## Si(111), with one H on each top Si atom, etch step (*Si)3Si(NH2) + H2O(g) → (*Si)2Si(NH2)(OH) + *SiH (H2O breaking the Si-Si back bond), 1.15 nm² cell
HSE06-D3(BJ)//r2SCAN+rVV10 with a CCSD(T) cluster correction results
remark: not checked against measurements
energy of adsorption before reaction (negative = favourable): -0.25 eV
ΔE (separated reactants → product): 0.04 eV

## amorphous SiO2 with 4.1 Si-CH3 per nm², etch step (*O)3Si(CH3) + H2O(g) → (*O)3Si(OH) + CH4(g) (H2O replacing CH3), at the Si that starts bonded to O at 1.62, O at 1.64, O at 1.67 and C at 1.85 Å, whose 1.85 Å bond breaks, 1.45 nm² cell
HSE06-D3(BJ)//r2SCAN+rVV10 results
remark: not checked against measurements; one patch of a glass that a learned potential made; one site of one small amorphous model
energy of adsorption before reaction (negative = favourable): -0.35 eV